DFT results

AM05 predicts that a v_O[0] center (site 3 of 4) in SnZrGe₂O₇ (C2, No. 5) (33-atom cell, from the pure elements) (remark: doubtful: it includes the strain energy of another functional's geometry) has a formation energy E_f of 3.44 eV.
DFT (PBEsol) predicts that a Hf_Pb[0] center in Tl₂PbHfS₄ (C2/c, No. 15) (32-atom cell, from the pure elements) (remark: doubtful) has a formation energy E_f of -0.61 eV.
PET-OMat-S (machine-learned potential) gives a neutral Mn-on-Cr antisite in Mn2Cr3AlS8 (R-3m) (28-atom cell, from the pure elements) a formation energy E_f of 0.51 eV.
MACE-MPA-0 (machine-learned potential) gives an Oᵢ[0] center in Ag₃GaBi₃S₈ (R3̄m, No. 166) (30-atom cell, from the pure elements) a formation energy E_f of -1.16 eV.
r2SCAN+D3(BJ) gives a v_Ge[0] center (site 1 of 3) in ordered Sn₀.₅Ge₁.₅C (P3m1, No. 156) (24-atom cell, from the pure elements) (remark: doubtful: it includes the strain energy of another functional's geometry) a formation energy E_f of 0.71 eV.
DFT (PBEsol) predicts that a Hᵢ[0] center in RuIrO₄ (I4₁md, No. 109) (24-atom cell, from the pure elements) has a formation energy E_f of 0.02 eV.
DFT (PBEsol) predicts that a Si_Co[0] center in Cu₂CoSiO₅ (C2/m, No. 12) (36-atom cell, from the pure elements) has a formation energy E_f of -3.41 eV.
r2SCAN+D3(BJ) predicts that a neutral Se vacancy (site 1 of 3) in In4Ga2Te3Se3 (P3m1) (36-atom cell, from the pure elements) has a formation energy E_f of 2.89 eV.
r2SCAN+rVV10 predicts that a v_O[0] center (6-fold site) in ordered Ba₀.₅Ca₀.₅TaO₃ (P4/mmm, No. 123) (30-atom cell, from the pure elements) (remark: doubtful: a label or description may not fit the structure that was computed) has a formation energy E_f of 6.86 eV.
BLYP predicts that a v_Pt[0] center (next to 2 Ag and 10 Pt) in Pt₁₃Ag₃ (P6̄m2, No. 187) (48-atom cell, Pt-rich) (remark: doubtful: it includes the strain energy of another functional's geometry) has a formation energy E_f of -0.32 eV.
HSE06 hybrid DFT gives a v_Hf[0] center in HfIr₄Al₃ (P4/mmm, No. 123) (32-atom cell, from the pure elements) (remark: doubtful: it includes the strain energy of another functional's geometry) a formation energy E_f of 3.97 eV.
PBEsol+D3(BJ) predicts that a neutral Al-on-As antisite (site 4 of 4) in Ga3Al2PAs4 (P1) (30-atom cell, from the pure elements) (remark: doubtful: it includes the strain energy of another functional's geometry) has a formation energy E_f of 2.70 eV.
DFT (PBEsol) predicts that a Zr_Sb[0] center (9-fold site) in Zr₂GaSb₃ (P4̄m2, No. 115) (24-atom cell, from the pure elements) has a formation energy E_f of 2.63 eV.
DFT (PBEsol) predicts that a Sb_Ir[0] center in LaIrSbO (P4/nmm, No. 129) (32-atom cell, from the pure elements) has a formation energy E_f of 1.94 eV.
HSE06 hybrid DFT predicts that a v_O[0] center (site 3 of 4) in ordered Mg₀.₈₇₅Zn₀.₁₂₅O (P4/mmm, No. 123) (32-atom cell, from the pure elements) (remark: doubtful: it includes the strain energy of another functional's geometry) has a formation energy E_f of 5.88 eV.
PET-OMAD-S (machine-learned potential) gives a neutral La vacancy in MgLa2Pd2 (P4/mbm) (30-atom cell, from the pure elements) a formation energy E_f of 2.79 eV.